First-principles data

With r2SCAN, we obtain for a Si vacancy with added 4 H near the interface of pseudomorphic Si0.75Ge0.25 on Si(001) (3.4 Å into the Si from interface 1) (remark: one site in one model; not checked against measurements) a binding energy (positive if bound) relative to 4 separate atoms of interstitial H 6.8 Å into the Si (Fermi level at mid-gap of Si0.75Ge0.25) of 9.33 eV and a binding energy (positive if bound) relative to 4 separate atoms of interstitial H 6.8 Å into the Si (Fermi level at the CBM of Si0.75Ge0.25) of 7.86 eV.